2Ga+1Al-backed N dangling-bond trap near Si3N4 on polar-face Al0.25Ga0.75N, 1.0 Å into the Al0.25Ga0.75N from interface 2, the N face, (000-1), of Al0.25Ga0.75N against Si3N4, total charge +1, reaction: N-H + H on an anion → bare N + H2; HSE (remark: one path at one site in one model; the bonds that change differ from those named; the end was held apart, and is no minimum; the H2 is bound to the site; a lower spin state wasn't relaxed; not checked against measurements); energy of the final configuration relative to an isolated uncharged dangling bond, H2 in vacuum and a hole at the valence-band maximum of Al0.25Ga0.75N -0.77 eV